DFT results

BeZnS2 (space group R3m), +2% biaxial strain in the (0001) plane / GGA-PBEsol / lowest optical phonon frequency at Γ (imaginary shown as negative) 110.8 cm-1 / mean high-frequency relative permittivity 5.697 / direction-averaged n(0) 2.387 / double refraction (n_e − n_o) 0.002
Ga2AlP2N (space group P3m1) / PET-OMat-S (machine-learned potential) / heat of formation -0.37 eV/atom
AlF₄Tl (space group P4/mmm, no. 123), [001] axis strained uniaxially by +3% / GGA-PBEsol / calculated bandgap energy 4.06 eV
SSeTi, 2D sheet, at the lattice parameters of MoSSe / GGA-PBEsol / electronic density of states near the Fermi level (within about 0.2 eV) 0.443 states/eV per atom
ErFePrSi₂ (space group C2/m, no. 12) / GGA-PBE / heat of formation -0.61 eV/atom
MgAl (space group Imma) / EAM (force field) / relative energy vs. R3̄m ordering 1.320 meV per atom
W2N (space group P-31m), on the lattice of Nb2N / GGA-PBEsol / electronic density of states near the Fermi level (within about 0.2 eV) 0.581 states/eV per atom
GaInSSe, 2D sheet, biaxial strain ε_∥ = +3% / GGA-PBEsol / E_strain 13.40 meV per atom / mean normal membrane stress (tension positive) 2.120 N/m